Task: estimate the LAK result for bcc Ba (r2SCAN-optimized geometry) (remark: the structure isn't fully relaxed).
Answer: Sharvin conductance per unit area through the (001) plane 0.294 ×10¹⁵ S/m², Sharvin conductance per unit area through the (110) plane 0.301 ×10¹⁵ S/m² and Sharvin conductance per unit area through the (111) plane 0.301 ×10¹⁵ S/m²

Q: What does r²SCAN with spin–orbit coupling give for TaFeP in Pnma (r²SCAN meta-GGA geometry, axes labelled c, a, b from longest to shortest)?
A: The Sharvin conductance per unit area through the (001) plane is 0.175 ×10¹⁵ S/m², the Sharvin conductance per unit area through the (100) plane is 0.166 ×10¹⁵ S/m², the Sharvin conductance per unit area through the (010) plane is 0.217 ×10¹⁵ S/m², the Sharvin conductance per unit area through the (110) plane is 0.201 ×10¹⁵ S/m², the Sharvin conductance per unit area through the (101) plane is 0.175 ×10¹⁵ S/m² and the Sharvin conductance per unit area through the (011) plane is 0.211 ×10¹⁵ S/m².

Task: estimate the r²SCAN result for Y2Ni12P7 in P-6 (r2SCAN-optimized geometry).
Answer: Sharvin conductance per unit area through the (0001) plane 0.414 ×10¹⁵ S/m², Sharvin conductance per unit area through the (10-10) plane 0.167 ×10¹⁵ S/m², Sharvin conductance per unit area through the (11-20) plane 0.168 ×10¹⁵ S/m² and Sharvin conductance per unit area through the (10-11) plane 0.386 ×10¹⁵ S/m²

Task: estimate the r²SCAN with spin–orbit coupling result for YNiIn in P-62m (r2SCAN-optimized geometry).
Answer: Sharvin conductance per unit area through the (0001) plane 0.618 ×10¹⁵ S/m², Sharvin conductance per unit area through the (10-10) plane 0.390 ×10¹⁵ S/m², Sharvin conductance per unit area through the (11-20) plane 0.396 ×10¹⁵ S/m² and Sharvin conductance per unit area through the (10-11) plane 0.628 ×10¹⁵ S/m²

Task: estimate the LAK result for YOsB4 in Pbam (r2SCAN structure, axes c < a < b).
Answer: Sharvin conductance per unit area through the (001) plane 0.213 ×10¹⁵ S/m², Sharvin conductance per unit area through the (100) plane 0.268 ×10¹⁵ S/m², Sharvin conductance per unit area through the (010) plane 0.247 ×10¹⁵ S/m², Sharvin conductance per unit area through the (110) plane 0.266 ×10¹⁵ S/m², Sharvin conductance per unit area through the (101) plane 0.237 ×10¹⁵ S/m² and Sharvin conductance per unit area through the (011) plane 0.221 ×10¹⁵ S/m²

Q: What does LAK give for NbPS in Immm (r2SCAN-optimized geometry with lattice parameters a < b < c)?
A: The Sharvin conductance per unit area through the (111) plane is 0.370 ×10¹⁵ S/m².

Task: estimate the GGA-PBEsol result for LiCa2Si3 in Pnnm (r2SCAN cell and atomic positions, with b > a > c).
Answer: Sharvin conductance per unit area through the (111) plane 0.268 ×10¹⁵ S/m²

Task: estimate the r²SCAN with spin–orbit coupling result for La5Ru3Al2 in I213 (r2SCAN-optimized geometry).
Answer: Sharvin conductance per unit area through the (001) plane 0.238 ×10¹⁵ S/m², Sharvin conductance per unit area through the (110) plane 0.236 ×10¹⁵ S/m² and Sharvin conductance per unit area through the (111) plane 0.237 ×10¹⁵ S/m²

Q: What does GGA-PBEsol give for Pt3Ga in P4/mbm (r2SCAN-optimized geometry)?
A: The Sharvin conductance per unit area through the (001) plane is 0.394 ×10¹⁵ S/m², the Sharvin conductance per unit area through the (100) plane is 0.512 ×10¹⁵ S/m², the Sharvin conductance per unit area through the (110) plane is 0.506 ×10¹⁵ S/m², the Sharvin conductance per unit area through the (101) plane is 0.497 ×10¹⁵ S/m² and the Sharvin conductance per unit area through the (111) plane is 0.494 ×10¹⁵ S/m².

Task: estimate the r²SCAN with spin–orbit coupling result for CaSn in Cmcm (r2SCAN cell and atomic positions, with b > a > c).
Answer: Sharvin conductance per unit area through the (111) plane 0.258 ×10¹⁵ S/m²

Q: What does TASK give for C49 HfSi2 in Cmcm (remark: not checked against measurements)?
A: The Sharvin conductance per unit area through the (111) plane is 0.364 ×10¹⁵ S/m² and the ⟨G/A⟩ in the ballistic limit, averaged over all plane normals is 0.324 ×10¹⁵ S/m².

Q: What does GGA-PBEsol give for D019 Al3Y in P63/mmc (remark: not checked against measurements)?
A: The Sharvin conductance per unit area through the (0001) plane is 0.579 ×10¹⁵ S/m², the Sharvin conductance per unit area through the (10-10) plane is 0.349 ×10¹⁵ S/m², the Sharvin conductance per unit area through the (11-20) plane is 0.359 ×10¹⁵ S/m², the Sharvin conductance per unit area through the (10-11) plane is 0.507 ×10¹⁵ S/m² and the ⟨G/A⟩ in the ballistic limit, averaged over all plane normals is 0.447 ×10¹⁵ S/m².

Task: estimate the r²SCAN result for palladosilicide (Pd2Si) (remark: not checked against measurements).
Answer: Sharvin conductance per unit area through the (0001) plane 0.483 ×10¹⁵ S/m², Sharvin conductance per unit area through the (10-10) plane 0.359 ×10¹⁵ S/m², Sharvin conductance per unit area through the (11-20) plane 0.368 ×10¹⁵ S/m², Sharvin conductance per unit area through the (10-11) plane 0.445 ×10¹⁵ S/m² and ⟨G/A⟩ in the ballistic limit, averaged over all plane normals 0.403 ×10¹⁵ S/m²

Task: estimate the LAK result for HfMoGe in Pnma (r2SCAN structure, axes b < a < c).
Answer: Sharvin conductance per unit area through the (111) plane 0.292 ×10¹⁵ S/m²

Task: estimate the LAK result for D1a WNi4 (r2SCAN-optimized geometry).
Answer: Sharvin conductance per unit area through the (001) plane 0.756 ×10¹⁵ S/m², Sharvin conductance per unit area through the (100) plane 0.524 ×10¹⁵ S/m², Sharvin conductance per unit area through the (110) plane 0.524 ×10¹⁵ S/m², Sharvin conductance per unit area through the (101) plane 0.697 ×10¹⁵ S/m² and Sharvin conductance per unit area through the (111) plane 0.670 ×10¹⁵ S/m²

Q: What does HSE give for Ba2Cd3Bi4 in Cmce (r2SCAN structure, axes a < c < b) (remark: without dispersion, so weakly bound layers or chains may lie too far apart)?
A: The Sharvin conductance per unit area through the (111) plane is 0.236 ×10¹⁵ S/m².

Q: What does GGA-PBEsol give for C54 TiSi2 (a < b < c) (remark: not checked against measurements)?
A: The Sharvin conductance per unit area through the (111) plane is 0.638 ×10¹⁵ S/m² and the ⟨G/A⟩ in the ballistic limit, averaged over all plane normals is 0.619 ×10¹⁵ S/m².

Q: What does r²SCAN give for HfSb in P213 (r2SCAN structure)?
A: The Sharvin conductance per unit area through the (001) plane is 0.414 ×10¹⁵ S/m², the Sharvin conductance per unit area through the (110) plane is 0.410 ×10¹⁵ S/m² and the Sharvin conductance per unit area through the (111) plane is 0.421 ×10¹⁵ S/m².

Q: What does TASK give for Al8Mo3 in C2/m (remark: not checked against measurements; it has a gap in HSE06, so may be no metal)?
A: The Sharvin conductance per unit area through the (111) plane is 0.0128 ×10¹⁵ S/m² and the ⟨G/A⟩ in the ballistic limit, averaged over all plane normals is 0.0144 ×10¹⁵ S/m².

Task: estimate the GGA-PBEsol result for LuZn3 in Pnma (r²SCAN meta-GGA geometry, axes labelled c, a, b from longest to shortest).
Answer: Sharvin conductance per unit area through the (111) plane 0.508 ×10¹⁵ S/m²

Task: estimate the r²SCAN result for LuRuGe in Pnma (r²SCAN meta-GGA geometry, axes labelled c, a, b from longest to shortest).
Answer: Sharvin conductance per unit area through the (111) plane 0.567 ×10¹⁵ S/m²

Q: What does GGA-PBEsol give for C49 ZrSi2 (r2SCAN cell and atomic positions, with b > a > c)?
A: The Sharvin conductance per unit area through the (111) plane is 0.348 ×10¹⁵ S/m².

Task: estimate the TASK result for Li in Fm-3m (remark: not checked against measurements).
Answer: Sharvin conductance per unit area through the (001) plane 0.752 ×10¹⁵ S/m², Sharvin conductance per unit area through the (110) plane 0.795 ×10¹⁵ S/m², Sharvin conductance per unit area through the (111) plane 0.780 ×10¹⁵ S/m² and ⟨G/A⟩ in the ballistic limit, averaged over all plane normals 0.778 ×10¹⁵ S/m²

Q: What does HSE give for BaPtAs2 in Cmcm (r2SCAN cell and atomic positions, with b > a > c)?
A: The Sharvin conductance per unit area through the (001) plane is 0.394 ×10¹⁵ S/m², the Sharvin conductance per unit area through the (100) plane is 0.352 ×10¹⁵ S/m², the Sharvin conductance per unit area through the (010) plane is 0.174 ×10¹⁵ S/m², the Sharvin conductance per unit area through the (110) plane is 0.345 ×10¹⁵ S/m², the Sharvin conductance per unit area through the (101) plane is 0.401 ×10¹⁵ S/m² and the Sharvin conductance per unit area through the (011) plane is 0.387 ×10¹⁵ S/m².